Calculated properties

| Compound | Space group | Functional | Shear modulus (Hill average) [GPa] | Young's modulus (Hill average) [GPa] | Highest zone-centre vibration of the computed cell [cm⁻¹] | Energy of mixing from MnCo2Ni5 and MnCo2Pt5 in the Fmm2 structure [meV/atom] | Poisson's ratio (Hill average) | Longitudinal speed of sound in a polycrystal [km/s] |
|---|---|---|---|---|---|---|---|---|
| orthorhombic PtNi₄Co₂Mn | Fmm2 | MACE-MPA-0 (machine-learned potential) | 85.55 | 222.8 | 283.6 | -11.91 | 0.302 | 5.375 |